DFT (PBEsol) predicts that tetragonal CuYLaS₄ [I4mm] (at 20 GPa) has a density of states within about 0.2 eV of the Fermi energy of 0.185 states/eV per atom.
DFT (PBEsol) gives low cristobalite (SiO₂) (+2% uniaxial strain along [001]) an energy relative to the unstrained structure of 0.301 meV atom⁻¹ and a uniaxial stress σ (positive in tension) of 0.786 GPa.
MACE-MPA-0 (machine-learned potential) gives rhombohedral WHf₄C₅ [R-3m] a volume per atom of 12 Å3/atom.
PET-OMAD-S (machine-learned potential) predicts that wurtzite GaP [P63mc] (+1.5% uniaxial strain along [1-100]) has an energy relative to the unstrained structure of 1.669 meV atom⁻¹ and a uniaxial stress σ (positive in tension) of 1.756 GPa.
DFT-LDA predicts that Ni has a density of states within about 0.2 eV of the Fermi energy of 1.630 states/eV per atom, an average Fermi velocity of 2.920 10⁵ m/s, a spin polarization near EF of -78.02 %, a polycrystalline shear modulus in the Voigt-Reuss-Hill approximation of 118.8 GPa, an E_Hill of 310.1 GPa and a C11 of 360.8 GPa. When it is measured, the shear modulus is 77 GPa, the Young's modulus is 205 GPa (bulk) and the C11 is 250 GPa (single crystal, 298 K, demagnetised).
SevenNet-l3i5 (machine-learned potential) predicts that monoclinic ordered Sn₀.₅Si₀.₅O₂ [C2] (+3% biaxial strain in the (100) plane) has a volume per atom of 20 Å3/atom.
MACE-MPA-0 (machine-learned potential) predicts that tetragonal LaB₅C [P4mm] has a polycrystalline shear modulus in the Voigt-Reuss-Hill approximation of 109.6 GPa, an E_Hill of 280.7 GPa, a C11 of 441.6 GPa, a C12 of 102.9 GPa, a C13 of 88.65 GPa and a C33 of 477.6 GPa.
Stillinger-Weber (force field) gives orthorhombic HgCd₂Se₃ [Imm2] a polycrystalline shear modulus in the Voigt-Reuss-Hill approximation of 26.63 GPa, an E_Hill of 68.41 GPa, a Poisson's ratio νH in the Hill approximation of 0.284, an isotropic aggregate VP of 3.663 km/s, a transverse sound velocity vt of the polycrystalline aggregate of 2.011 km/s and a θD from elastic constants of 220.2 K.